Computed values

## wurtzite zinc oxide, interstitial sulfur (S_i) diffusion, path: the lowest for long-range travel, charge 0
r²SCAN results
remark: a rival form or path lies close; it may have changed its form; not checked against measurements
activation energy for migration under -2% biaxial strain in the (001) plane: 0.848 eV

## HZO (Pc), yttrium substituting for hafnium, polar orthorhombic phase, Hf and Zr in alternate (001) planes, charge 0, spin 1/2, about C1 symmetry, nucleus: Hf with 7 O at 2.02 to 2.22 Å, 2.21 Å from the atom with the most spin
HSE results
remark: a lower, rearranged state exists; the defect's images may have set the spin's place; the isotropic part lacks core polarization
¹⁷⁷Hf HFC principal value A_ii (lowest in magnitude): -20.4 MHz
intermediate-magnitude principal value of the ¹⁷⁷Hf hyperfine tensor: -21.6 MHz
hafnium-177 hyperfine interaction tensor eigenvalue farthest from zero: -23.4 MHz

## trigonal Al3Ni2 (P-3m1), chromium substituting for nickel
optB86b-vdW on r²SCAN geometries results
remark: not checked against measurements
Cr impurity formation energy, referenced to bulk Cr and bulk Ni: 2.59 eV

## amorphous InGaZnO4 (cooled at 270 K/ps), Ga atom (neighbours O at 1.83, 1.85, 1.86 and 1.89 Å; nearest metal In at 3.00 Å; 3.92 Å from the defect) at an O vacancy holding one H (charge 0; as H on metal; the missing O was bonded to 2 In, 1 Ga and 1 Zn; nearest metals Ga at 1.8 Å, Zn at 2.0 Å, In at 2.3 Å, In at 3.6 Å and In at 3.7 Å)
HSE06 on r²SCAN geometries results
remark: a learned potential made the glass; this form is never the stable one in HSE06
l = 0 component of the spin population in the atom's PAW augmentation sphere: 0.003 electrons
α minus β p-electron population in the atom's PAW sphere: 0.002 electrons
n_d↑ − n_d↓ in the atom's PAW sphere: 0.002 electrons

## α-cristobalite SiO2(101) with 4.9 single silanols per nm², reaction O-W(NtBu)2(NMe2)* + H2O → O-W(NtBu)(NHtBu)(NMe2)(OH)* (addition across a double bond; following O-H* + W(NtBu)2(NMe2)2 → O-W(NtBu)2(NMe2)* + HNMe2; the grafted W is bonded to one O of the surface), 1.63 nm² cell
transition-state theory on rev-vdW-DF2//r²SCAN+rVV10 results
remark: not checked against measurements
common logarithm of the rate coefficient in s⁻¹ for reaction from the adsorbed state at T = 400 °C: 9.7

## h-boron nitride (P63/mmc), interstitial hydrogen complexed with silicon substituting for boron, at the measured lattice, charge 0, atom: N with 2 B at 1.43 Å and 1 Si at 1.68 Å, 1.7 Å from the defect
HSE06 ΔSCF on r²SCAN geometries results
remark: such values missed their lab check
N 1s BE shift vs. pristine crystal: -0.37 eV

## amorphous In-Ga-Zn oxide (In:Ga:Zn = 4:2:3), Zn atom (bonded to 4 O; 3.77 Å from the defect) at an O vacancy holding one H (charge -1; as H on metal; the missing O was bonded to 1 In, 1 Ga and 2 Zn; nearest metals Ga at 1.7 Å, Zn at 1.9 Å, Zn at 1.9 Å, In at 2.6 Å and Ga at 3.2 Å)
r²SCAN results
remark: not checked against measurements; a learned potential made the glass; metals trap two of the electrons, and in HSE06 such forms are almost never as stable as charge +1; without the cell's charged background, about 0.2 eV higher per unit of positive charge; with the core hole its sign may differ
Zn 1s binding energy shift in the initial-state approximation, relative to the Zn mean in the pristine film: -0.07 eV
Zn 1s binding energy shift in the initial-state approximation, relative to the same atom without the defect: -0.01 eV

## rutile SnO2 (P42/mnm), Ru on Sn's site, charge 0, spin 1, about D2h symmetry, nucleus: O with 3 Sn at 2.06 to 2.07 Å, 4.25 Å from the atom with the most spin, mean of 8 alike
DD-PBE0 on HSE06 geometries results
Fermi contact hyperfine coupling a_iso of ¹⁷O: -0.70 MHz
anisotropic ¹⁷O hyperfine coupling constant b (A∥ = a + 2b): -0.32 MHz
¹⁷O quadrupole coupling constant: 6.63 MHz
Voronoi atomic spin population ρ: 0.002 electrons

## Mo (Im-3m), ordered alloy with In on 1 of 16 Mo sites, neutral Mo15In cell of symmetry Pm-3m, in tension along [100], other stresses relaxed
r²SCAN results
transverse strain along [010] at 1% tensile strain: -0.3 %
transverse strain along [010] at 2.5% tensile strain: -0.7 %
transverse strain along [010] at 5% tensile strain: -1.4 %
transverse strain along [010] at 7.5% tensile strain: -2.1 %
transverse strain along [010] at 10% tensile strain: -2.8 %
transverse strain along [010] at 11.2% tensile strain: -3.3 %

## unmodified TiN (100) surface, ordered monolayer of the carboxylic acid C7HF5O2 (R-COOH → RCOO* + ½ H2, R = pentafluorophenyl), 3.74 molecules per square nanometre, with 2 in the computational cell
optB88-vdW on rev-vdW-DF2 geometries results
remark: not checked against measurements
monolayer formation energy per molecule from the uncoated substrate and the vapor (negative values favorable): -3.11 eV

## monoclinic HfO2 (P21/c), interstitial Ta, in its lowest form at each charge
r²SCAN results
remark: not checked against measurements
ε(+/0) − E_v: 3.79 eV
pressure coefficient of ε(+1/0) − E_V: -2 meV/GPa
pressure coefficient of the (+1/0) transition level relative to the conduction band, as depth below the CBM: 7 meV/GPa

## cubic gallium phosphide (F-43m), struck P lattice atom, struck atom bonded to 4 Ga, 39.1 eV transferred, single event, 144 atoms per cell, 0 K, initial momentum along [0.32 -0.48 1], 26° off the direction to a bonded atom, Ga lying 2.1 Å downrange at a lateral offset of 1.0 Å
r²SCAN molecular dynamics results
remark: may be off, as a trajectory didn't conserve energy well
PKA displacement at t = 3.63 fs: 0.56 Å
PKA displacement at t = 5.15 fs: 0.78 Å
PKA displacement at t = 7.63 fs: 1.11 Å
PKA displacement at t = 11.66 fs: 1.51 Å
PKA displacement at t = 17.68 fs: 2.05 Å
PKA displacement at t = 25.81 fs: 2.82 Å

## monoclinic zirconia (P21/c), scandium substituting for zirconium complexed with carbon substituting for oxygen, most favourable atomic arrangement for each defect charge
DD-r²SCAN results
remark: the pair may not be bound; not checked against measurements
relaxation volume in charge state -3 with the Fermi level at the valence band maximum: 13.0 Å3
V_rel (q = -3, E_F = CBM): 12.1 Å3
gradient of formation energy against tensile biaxial strain, (001) plane, charge -3, p-type limit (E_F at VBM): -204 meV/%
strain derivative of the defect formation energy under uniaxial tension along [100], charge state -3, Fermi level at the VBM: -196 meV/%

## Ge-substituted Zn2SnO4 (P4122) (6.25% Sn-site substitution, [Ge] = 7.7×10²⁰ cm⁻³), periodic dopants in the neutral charge state, lattice vectors of the r2SCAN-relaxed undoped host, spin-orbit effects omitted
LAK on r²SCAN geometries results
remark: not checked against measurements
impurity scattering potential for electrons (rms matrix element times cell volume) at q = 0.63 Å⁻¹ and 1.11 eV from the conduction band edge: 11 eV Å³

## gaseous SnF4(CO), name: carbonyltetrafluorotin
binary-encounter-Bethe (BEB) theory on Hartree-Fock orbitals with an ωB97M-V threshold results
remark: not checked against measurements
energy of the electron-impact ionisation cross-section maximum: 115 eV

## zinc-blende InP (F-43m), C on P's site next to a vacancy of P, charge +2
r²SCAN results
QTAIM charge of a single In atom 1.7 Å away from the defect centre: 0.83 e
avg. Bader charge (2 In sites, 3.1 Å from defect center): 0.91 e
avg. Bader charge (2 P sites, 3.5 Å from defect center): -0.81 e
avg. Bader charge (2 In sites, 3.8 Å from defect center): 0.76 e
QTAIM charge of a single In atom 4.2 Å away from the defect centre: 0.88 e
QTAIM charge of a single P atom 4.6 Å away from the defect centre: -0.82 e

## gas-phase ligand exchange Ir(Me-amd)(CO)2 + AlCl3 → IrCl(CO)2 + Al(Me-amd)Cl2, Me-amd: N,N'-dimethylacetamidinate
transition-state theory with Eckart tunneling on r²SCAN-D4//ωB97X-D3(BJ) results
remark: not checked against measurements; in ωB97M-V at 300 °C it's limited by collisions, so only an upper bound; overstated, as the saddle lies below the reactants; the pair may be trapped as a complex
log₁₀[k_∞(100 °C)/(cm³ molec⁻¹ s⁻¹)]: -9.7
log₁₀[k_∞(200 °C)/(cm³ molec⁻¹ s⁻¹)]: -9.6
log₁₀[k_∞(300 °C)/(cm³ molec⁻¹ s⁻¹)]: -9.6
log₁₀[k_∞(400 °C)/(cm³ molec⁻¹ s⁻¹)]: -9.6

## Y_Hf substitution in the TiN(001)/amorphous HfO2/TiN(001) sandwich, distance to the outermost electrode plane 2.4 Å, interface 1, neighbours: 1 N, 5 O, sheet density 8.6×10¹³ cm⁻²
r²SCAN results
remark: one site in one model; another form of the defect shifts it differently; only its sign was checked against measurements
Δφ_bn (positive if EWF rises): 0.32 eV

## gaseous Hf(CH2Ph)Cl3, name: (benzyl)trichlorohafnium
binary-encounter-Bethe (BEB) theory on G0W0 levels//ωB97X-D3(BJ) results
remark: not checked against measurements
total electron-impact ionization cross section at 70 eV: 31.0 Å²
total electron-impact ionization cross section at 100 eV: 29.8 Å²
total electron-impact ionization cross section at 200 eV: 23.2 Å²
total electron-impact ionization cross section at 500 eV: 13.4 Å²
total electron-impact ionization cross section at 1000 eV: 8.08 Å²

## α-AlF3(01-12) at the pentacoordinated surface site, ligand transfer F* + Zn(C2H5)2 → C2H5* + ZnF(C2H5), which hands C2H5 to a top Al atom (originally bonded to 5 F), surface unit cell of 1.92 nm²
rev-vdW-DF2//r²SCAN+rVV10 results
remark: r2SCAN+rVV10 missed its lab check on barriers; a lower path may exist
ΔE‡ relative to the adsorbed state: 0.68 eV
saddle-point energy relative to the separated reactants: -0.30 eV
activation energy of the reverse reaction, measured from the adsorbed products: 0.06 eV

## the aqueous cleavage of the Si-N bond of Si(NH2)(OH)2-NH2 (a cluster model of silicon nitride) by HO2⁻ (keeping its O-O bond), 3 further explicit waters, etchant at 1 mol/L, associative path
r²SCAN-D4/SMD//B3LYP-D4 results
remark: this method missed its lab check; the change with temperature is unreliable; ωB97M-V's Si-N barriers are far below those from measured etch rates
base-10 logarithm of the per-bond Eyring rate in s⁻¹ at 80 °C and an etchant concentration of 1 mol L⁻¹: 7.7

## ZnSe (F-43m) with Cu on 3.12% of the Zn sites (6.9×10²⁰ cm⁻³), periodic array of neutral dopants, at the undoped r2SCAN lattice, no spin-orbit coupling
LAK on r²SCAN geometries results
remark: not checked against measurements; its carriers are neither clearly free nor bound; the valence band edge is ill-defined
calculated mean energy of the minority-spin Cu d level in the gap (above the valence band edge): 0.120 eV
calculated bottom of the minority-spin Cu d level in the gap (above the valence band edge): -0.020 eV
calculated top of the minority-spin Cu d level in the gap (above the valence band edge): 0.260 eV
filling of the minority-spin Cu d level in the gap: 71 %
share on Cu of the minority-spin Cu d level in the gap: 47 %

## otherwise H-covered Si(001)-2×1, band of the antisymmetric Si-C stretch of C bonded to four Si (mixed with the rock of SiH3 bonded to C; the higher in wavenumber of 2 such; 2 modes per cell) at the reacting site after the step Si2H6(g) → SiH3* + SiH3* (at the two atoms of one dimer (bare Si and bare C)), 2.4 nm² cell
GGA-PBEsol results
remark: not checked against measurements; the product may have lower forms
out-of-plane IR intensity per cell: 8.0 km/mol

## cubic magnesium oxide (Fm-3m), missing magnesium atom complexed with scandium substituting for magnesium, charge 0, spin 1/2, about Cs symmetry, nucleus: O with 5 Mg at 2.00 to 2.06 Å, 3.06 Å from the atom with the most spin, mean of 2 alike
DD-PBE0 on HSE06 geometries results
remark: HSE06, which gave the structure, may spread the hole too far
Fermi contact hyperfine coupling a_iso of ¹⁷O: -3.33 MHz
anisotropic ¹⁷O hyperfine coupling constant b (A∥ = a + 2b): -3.86 MHz
¹⁷O quadrupole coupling constant: 1.18 MHz
Voronoi atomic spin population ρ: 0.020 electrons

## a 3-atom Fe cluster on monolayer MoSe2, lowest form found, unreacted with the surface
GGA-PBEsol results
remark: the same calculation in r2SCAN+rVV10 missed its lab check; rests on an intact structure that is metastable against reacting with the surface
binding energy per atom relative to isolated adatoms (positive = bound): 0.59 eV
energy to remove one atom from the cluster as an isolated adatom: 1.50 eV
energy per atom above the bulk-metal reference: 2.66 eV
E_b = (E_slab + n E_atom − E_cluster/slab)/n: 2.99 eV

## Si0.5Ge0.5(100)-(2×1), with one Cl on each dimer atom, etch step (*Ge)GeCl3 + *Si-Cl → *Ge-*Si + GeCl4(g), where the two that stay were already bonded before the step (GeCl4 leaving, with a neighbour's Cl; once the site has reacted with 2 HCl), at the Ge that starts bonded to Cl at 2.15, Cl at 2.15, Cl at 2.16 and Ge at 2.49 Å, whose 2.49 Å bond breaks, 1.22 nm² cell
HSE06-D3(BJ)//r²SCAN+rVV10 with a ωB97M-V cluster correction results
remark: r2SCAN+rVV10 missed its lab check on desorption; includes the strain of a crowded layer; may include the relief of strain in an etched pit; one random arrangement of the alloy
ΔE for the reaction giving separated products: 2.04 eV

## bare (101) surface of anatase TiO2, intact adsorbed trisilylamine, adsorbed at a surface density of 0.86 × 10¹⁴ per cm²
r²SCAN on r²SCAN+rVV10 geometries results
remark: at best metastable, as a reacted form is lower
ΔVL on adsorption with respect to the adsorbate-free substrate: -0.50 eV

## hexagonal lanthanum oxide (P-3m1), nitrogen substituting for oxygen, charge +4, at a 4-fold site of O, C1 but nearly Cs symmetry, local vibrational mode: the highest of 3
r²SCAN results
remark: its lab check passed, but had no case like this
Δω_harm (¹⁴N → ¹⁵N at the defect N): -21.0 1/cm

## amorphous Al2O3 with a surface fluorine density of 7.2 nm⁻², C atom (bonded to H and 2 C, and to Al of the surface) of intact adsorbed MgCp2, adsorbed at a surface density of 0.90 × 10¹⁴ per cm²
r²SCAN ΔSCF on r²SCAN+rVV10 geometries results
remark: not checked against measurements; one small patch, and a learned potential made the glass; the surface is metastable, as it has a lower form; partly dissociated, with a bond stretched by over 18%; a bond of the surface opens
C 1s BE shift from Cp2Mg vapor (reference atom: C bonded to H, 2 C and Mg): 0.89 eV
initial-state C 1s CLS vs. C bonded to H, 2 C and Mg in gas-phase MgCp2: 1.56 eV
final-state effect on the C 1s BE shift, referenced to C bonded to H, 2 C and Mg in the gas-phase MgCp2 molecule: -0.67 eV

## H–I bond scission in HI* to give H* and I* on Si-terminated tetragonal WSi2(112) in the presence of 14.5 preadsorbed F per nm², 1.24 nm² surface supercell
harmonic transition-state theory on r²SCAN+rVV10//rev-vdW-DF2 results
remark: the same calculation in rev-vdW-DF2 missed its lab check on clean surfaces' barriers; the surface itself rearranges; the layer rearranges into a lower form than its reference; the layer has a lower arrangement that the search missed; counts from the reactant's rearranged layer; the top may be too high, as its layer is in a higher form than the reactant's; may include a further rebuilding of the surface
log10 of the rate constant of the forward reaction in s⁻¹ at 200 °C: 7.1
log10 of the rate constant of the forward reaction in s⁻¹ at 300 °C: 7.9
log10 of the rate constant of the forward reaction in s⁻¹ at 400 °C: 8.4

## Ta-substituted 2H-MoS2 (P63/mmc, 3.12% of Mo replaced, N_Ta = 5.8×10²⁰ cm⁻³), layered bulk, periodic dopants (q = 0), undoped r2SCAN+rVV10 cell, w/o SOC
r²SCAN on r²SCAN+rVV10 geometries results
remark: not checked against measurements
undoped-host energy of the K conduction-band valley measured from the conduction band minimum: 0.064 eV
Δ(E_K − E_CBM) of the conduction valley at K on doping: 0.004 eV

## a single Au adatom at an A step (with a square microfacet) of Ir(111)
r²SCAN+rVV10 results
first-neighbor distance to Ir at the foot of the step: 2.71 Å
Bader net atomic charge at the bottom of the step: -0.11 e
size of the Hirshfeld local spin moment at the step foot: 0.00 Bohr magnetons